First-principles data

r²SCAN+rVV10 run on single W adatom on Mo(110) with 0.25 ML Pb substituted into the top layer (remark: the adatom is metastable, as it's lower once it enters or rearranges the surface; the added element's arrangement is assumed) finished: energy change on swapping places with a surface atom = -2.642 eV
r²SCAN+rVV10 run on isolated V adatom on Cu(100) finished: energy change on swapping places with a surface atom = -0.334 eV